corundum (aluminum oxide), Y_Al-V_O associate, charge -1, spin 1/2, about C1 symmetry, nucleus: Y with 7 O at 2.12 to 2.99 Å, part of the defect and with the most spin by HSE (remark: hardly checked against measurements for such a metal; the orbital term is left out, and may be large; the isotropic part lacks core polarization) => principal ⁸⁹Y hyperfine value (smallest in size) 6.73 MHz, principal ⁸⁹Y hyperfine value (middle in size) -8.43 MHz, principal ⁸⁹Y hyperfine value (largest in size) -26.3 MHz